Calculations on the reaction CH3C(C)C(C)CH2* + O* → CH3C(C)C(C)CH* + OH* on Ru(10-11) with r2SCAN+rVV10//rev-vdW-DF2 (remark: not checked against measurements) yield a ΔEr (each adsorbed species calculated separately) of 0.54 eV.

With optB88-vdW//rev-vdW-DF2, we obtain for the H-transfer step from adsorbed CH2CHCCH to the Mo(111) surface, CH2CHCCH* → CH2CHCC* + H* (remark: not checked against measurements) a ΔEr (each adsorbed species calculated separately) of -0.45 eV.

Calculations on the reaction OH* + MeSH → SMe* + H2O (MeSH = methanethiol) on a-SiO2 with a surface OH coverage of 4.1 per nm² (1.45 nm² cell) with ωB97M-V//r2SCAN+rVV10 (remark: not checked against measurements; one patch of a glass that a learned potential made; the reference surface relaxed to a lower form; the slab has a lower form) yield a reaction energy with the products still adsorbed, referenced to the separated reactants of 0.35 eV, an overall energy change of reaction from isolated reactants to isolated products of 0.76 eV and a by-product desorption energy of 0.41 eV.